Simulation summary

Within TASK on r2SCAN+rVV10 geometries, a shorted MIM capacitor with a wurtzite Al0.67Sc0.33N(0001) dielectric and Pt(111) electrodes (8 cation planes thick, ordered alloy with zigzag chains of the rarer cation, fcc Pt strained to fit the film, abrupt single-domain model, with Ru in place of the metal of the electrode's first plane at its top interface, at the bottom electrode) (remark: the same calculation in r2SCAN+rVV10 missed its lab check; an electrode reconstructed; includes any change in the interface's bonding) is found to have a change in the electron barrier on polarization switching (pointing away from the electrode minus toward it) of -0.44 eV.
the gas-phase insertion pathway from RhCl(CO)2 + SiHCl to Rh(SiHCl2)(CO)2 was studied in collision theory for hard spheres 5 Å across (remark: not checked against measurements; no saddle was found, and the real rate may be far lower; may be far slower at low pressure), where its log10 of an upper bound on the rate constant in cm³ molecule⁻¹ s⁻¹ (100 °C, high-pressure limit) equals -9.5, its log10 of an upper bound on the rate constant in cm³ molecule⁻¹ s⁻¹ (200 °C, high-pressure limit) equals -9.4, its log10 of an upper bound on the rate constant in cm³ molecule⁻¹ s⁻¹ (300 °C, high-pressure limit) equals -9.4 and its log10 of an upper bound on the rate constant in cm³ molecule⁻¹ s⁻¹ (400 °C, high-pressure limit) equals -9.4.
Within HSE06 ΔSCF on r2SCAN+rVV10 geometries, a Zn atom (bonded to 2 C, and to 2 N of the surface) of intact adsorbed ZnEt2 on bare β-Si3N4(10-10) (coverage 0.76 per nm²) (remark: its lab check passed, but had no case like this; its calibration, in a metal, may not carry over; at best metastable, as a reacted form is lower) is found to have a core-level Zn 2p3/2 binding energy (from the vacuum level of the adsorbate-free surface, calibrated to one measured line) of 1025.63 eV.
Within optB86b-vdW on r2SCAN geometries, vacancy-mediated migration of palladium in tungsten carbide (space group P-6m2) (occupying the C lattice site, associated with a missing C atom) (remark: not checked against measurements; an upper bound; activation energies built on it missed their lab check) is found to have a migration barrier (within the (001) plane) of 3.61 eV, a upper bound on the migration barrier (in all three dimensions) of 5.02 eV and a top of the highest hop in which the guest moves (above the lowest guest-vacancy pair) of 1.47 eV.
An H atom (neighbours Zn at 1.68 Å (which has 3 O), In at 1.86 Å (6 O), Zn at 2.24 Å (4 O); nearest O at 2.40 and 2.41 Å) at interstitial H (charge -1; as H on metal; nearest metals Zn at 1.7 Å, In at 1.9 Å, Zn at 2.2 Å, In at 2.5 Å and Zn at 2.9 Å) in amorphous indium zinc oxide with an atomic In:Zn ratio of 1:3 was studied in r2SCAN meta-GGA (remark: such values missed their lab check, which had only other elements; a learned potential made the glass; usually not the lowest form at this charge), where its quadrupole coupling C_Q of ²H equals 0.050 MHz and its field-gradient asymmetry η equals 0.61.
Within RPBE ΔSCF on r2SCAN+rVV10 geometries, a C atom (bonded to 3 F, and to Si of the surface) of intact adsorbed CF3 on pristine (001) facet of C54-type TiSi2 (surface coverage 0.64 nm⁻²) (remark: its lab check passed, but had no case like this; the thin slab distorts; the surface is metastable, as it has a lower form) is found to have a core-level C 1s binding energy (from the Fermi level, calibrated to one measured line) of 290.42 eV.
Within transition-state theory with Eckart tunneling on r2SCAN-D4//ωB97X-D3(BJ), the gas-phase proton-transfer reaction W(OH)3F3 + H2O → W(OH)4F2 + HF (remark: the same calculation in ωB97M-V missed its lab check on rates) is found to have a log10 of the rate constant in cm³ molecule⁻¹ s⁻¹ (100 °C, high-pressure limit) of -21.6, a log10 of the rate constant in cm³ molecule⁻¹ s⁻¹ (200 °C, high-pressure limit) of -20.0, a log10 of the rate constant in cm³ molecule⁻¹ s⁻¹ (300 °C, high-pressure limit) of -19.0 and a log10 of the rate constant in cm³ molecule⁻¹ s⁻¹ (400 °C, high-pressure limit) of -18.2.
One He atom in amorphous CaMgSi2O6 (at one cell's bottleneck, in a ring of 3 Ca, 1 Mg, 2 Si and 6 O atoms, centred 1.56 Å from the nearest atom of the undisturbed glass, closest contact He to O 2.15 Å) was studied in r2SCAN on r2SCAN+rVV10 geometries (remark: not checked against measurements; a learned potential made the glass; bonds of the glass change), where its barrier to permeation (highest point of the easiest path through the glass, relative to the free gas) equals 0.92 eV and its barrier to diffusion (highest point of the easiest path through the glass, relative to the lowest site) equals 0.92 eV.
Within r2SCAN+rVV10, the reaction O-AlMe(OiPr)* + OH → O-Al(OH)(OiPr)* + Me (ligand's substitution by a radical; following O-H* + AlMe2(OiPr) → O-AlMe(OiPr)* + CH4; the grafted Al is bonded to one O and one OH of the surface) on α-cristobalite SiO2(101) terminated by 4.9 non-geminal single silanol groups per nm² (1.63 nm² surface cell) (remark: not checked against measurements; a barrierless path may exist; the saddle may be that of another motion) is found to have a transition-state energy (relative to the separated reactants) of -1.49 eV and a reverse barrier (from the adsorbed products) of 0.92 eV.
gaseous Cr(C2H4)(CO)4 (name: tetracarbonyl(ethylene)chromium) was studied in ωB97M-V//ωB97X-D3(BJ) (remark: not checked against measurements; far from the other functionals; the double hybrid and the other functionals disagree; a ground state's spin is unsure), where its adiabatic ionization energy equals 6.96 eV.
An O atom (neighbours Ga at 1.85 Å (which has 4 O), Zn at 2.04 Å (4 O), In at 2.07 Å (5 O); 1.38 Å from the defect) at an O vacancy (charge +2; the missing O was bonded to 2 In and 1 Ga; nearest metals Ga at 2.0 Å, In at 2.4 Å, In at 2.4 Å, Zn at 3.1 Å and Ga at 3.3 Å) in amorphous In-Ga-Zn oxide (In:Ga:Zn = 2:1:2) was studied in r2SCAN ΔSCF (remark: not checked against measurements; a learned potential made the glass; without the cell's charged background, about 0.2 eV higher per unit of positive charge), where its core-level O 1s binding-energy shift (relative to its element's mean in the defect-free film) equals 0.92 eV.
Within r2SCAN on HSE06 geometries, Sc on Ga's site next to Zn on Ga's site in wurtzite GaN (space group P63mc) (charge 0, spin 1/2, about Cs symmetry, nucleus: Ga with 4 N at 1.93 to 1.96 Å, 1.95 Å from the atom with the most spin) is found to have a quadrupole coupling eQVzz/h of ⁶⁹Ga of 11.4 MHz and a net spin on the atom (in its Voronoi cell) of -0.005 electrons.
F (interstitial) at the commensurate heterointerface of B20-type CoSi(001) and Ti(0001) (interfacial solute density of one atom per 1.15 nm², 6:15 surface cells in coincidence at 0°, titanium layer strained by 3.4% and -0.5%) was studied in r2SCAN meta-GGA (remark: not checked against measurements; an idealized interface, with no sites tried inside the Ti; the partner has distorted; r2SCAN probably overstates its magnetism; a lower, rearranged form isn't counted; may not be fully relaxed; the host has moments that may be an artifact; the interface was relaxed in a higher electronic state; the conductor would break within itself first), where its free-surface segregation energy from an interstitial site in bulk CoSi (negative if bound) (solute on the CoSi fracture surface) equals -6.45 eV.
Within HSE06 on r2SCAN geometries, a Ga atom (neighbours O at 1.83, 1.83, 1.86 and 1.88 Å; nearest metal Ga at 2.82 Å; 4.97 Å from the defect) at an O vacancy holding one H (charge 0; as H on metal; the missing O was bonded to 3 Ga; nearest metals Ga at 1.9 Å, Ga at 2.1 Å, Ga at 2.3 Å, Ga at 3.1 Å and Ga at 3.1 Å) in amorphous Ga2O3 (remark: a learned potential made the glass; this form is never the stable one in HSE06) is found to have a net s spin on the atom (in its PAW sphere) of 0.005 electrons, a net p spin on the atom (in its PAW sphere) of 0.004 electrons and a net d spin on the atom (in its PAW sphere) of 0.001 electrons.
the aqueous cleavage of the Si-O bond of SiF-O at a corner of the prism Si6O9, on the edge between its two triangles, whose other corners bear H (a cluster model of SiO2) by HF (3 further explicit waters, etchant at 1 mol/L, associative path) was studied in B3LYP-D4/C-PCM (remark: this method missed its lab check), where its Gibbs energy rise at 25 °C (between the two points that set ωB97M-V's barrier) equals 43.9 kJ/mol.
atomic H adsorbed on Al-terminated θ-CuAl2(001) precovered with 19.2 H per nm² (surface cell area 1.46 nm²) was studied in RPBE//rev-vdW-DF2 (remark: the same calculation in rev-vdW-DF2 missed its lab check on clean surfaces), where its formation energy (against H2(g)) equals 0.15 eV and its change in adsorption energy from the clean surface (positive if weaker) equals 0.18 eV.
polar orthorhombic ZrO2 (space group Pca2_1) with 3.12% of the cations replaced by Ba and 3.12% by Mo (cell relaxed to zero stress, single Zr30BaMoO64 SQS, all units switched together through Pbcm, oxygen penetrating the cation planes) was studied in r2SCAN meta-GGA (remark: the same calculation in r2SCAN+rVV10 missed its lab check; real films switch at far lower fields), where its intrinsic coercive field from the path's steepest slope (forward) equals 13.7 MV/cm and its intrinsic coercive field from the path's steepest slope (backward) equals 13.7 MV/cm.
Within r2SCAN meta-GGA, Ar migration by the interstitial mechanism in anatase TiO2 (space group I41/amd) (path: the lowest for long-range travel, charge 0) (remark: a rival form or path lies close; not checked against measurements) is found to have a migration barrier at a hydrostatic volume change of -1.5% of 0.722 eV, a migration barrier at -1% strain under uniaxial stress along [100] in the most favourable orientation of 0.480 eV and a migration barrier at +1% strain under uniaxial stress along [100] in the most favourable orientation of 0.523 eV.
A gallium interstitial in zirconium silicate (space group I41/amd) (minimum-energy geometry along the jump path) was studied in HSE06 hybrid DFT (remark: not checked against measurements), where its relaxation volume (charge +3, Fermi level at the valence band top) equals 11.4 Å³ and its relaxation volume (charge +3, Fermi level at the conduction band bottom) equals 24.7 Å³.
a single Ta adatom at a close-packed step of fcc Co(100) was studied in transition-state theory on r2SCAN+rVV10 with RPBE's prefactor (remark: this method missed its lab check on barriers; the adatom is metastable, as it's lower once it enters or rearranges the surface; the prefactor is assumed, and may be tenfold off), where its rate per path of descending the step by exchange (25 °C) equals 5800 s⁻¹, its rate per path of descending the step by exchange (100 °C) equals 290000 s⁻¹, its rate per path of descending the step by exchange (250 °C) equals 2.5e+07 s⁻¹ and its rate per path of descending the step by exchange (400 °C) equals 2.9e+08 s⁻¹.
a SiCl adsorbate on Si-terminated Mo3Si(110) bearing 8.9 C atoms nm⁻² (surface cell area 1.35 nm²) was studied in rev-vdW-DF2 (remark: this method missed its lab check on clean surfaces; the surface itself rearranges; the layer rearranges into a higher form than its reference, and a lower one may exist; may include a further rebuilding of the surface), where its formation energy (against SiH4(g), HCl(g) and H2(g)) equals -0.93 eV.
An O atom (neighbours Ga at 1.82 Å (which has 4 O), Zn at 1.93 Å (4 O), Ga at 1.93 Å (4 O); 2.91 Å from the defect) at an O vacancy (charge 0; the missing O was bonded to 2 In and 1 Ga; nearest metals Ga at 1.5 Å, In at 1.7 Å, In at 2.2 Å, Ga at 3.3 Å and Ga at 3.5 Å) in amorphous In-Ga-Zn oxide (In:Ga:Zn = 1:1:2) was studied in r2SCAN meta-GGA (remark: not checked against measurements; a learned potential made the glass; with the core hole its sign may differ), where its initial-state O 1s binding-energy shift (relative to its element's mean in the defect-free film) equals 0.09 eV and its initial-state O 1s binding-energy shift (relative to the same atom without the defect) equals -0.47 eV.
Randomly distributed C interstitials in nickel monosilicide (space group Pnma) (6.2 per 100 host sites, initial site from a DFT search) was studied in r2SCAN on PBEsol geometries (remark: the interstitials may not be on their most stable site; a cell changed shape, which a film might not allow; not fully relaxed), where its change in energy per interstitial (if begun instead on the site that a learned potential chose) equals 0.04 eV.
Within r2SCAN + Kubo-Greenwood on PBEsol geometries, Mo randomly substituted for Si in molybdenum disilicide (space group I4/mmm) (defect concentration 12.2 per 100 sites overall, 18% on the Si sublattice, FM starting configuration, frozen lattice, orientationally averaged, 1/ρ = 1/ρ_↑ + 1/ρ_↓) (remark: the true value may be far higher, owing to localization; the host has few or slow carriers, so it may be off severalfold; run without spin, though such a defect may be magnetic; a cell changed shape, which a film might not allow; this functional tends to overestimate metals' moments; relaxed without spin) is found to have a residual resistivity of 345 μΩ cm and a residual resistivity per defect concentration of 28 μΩ cm per % of sites.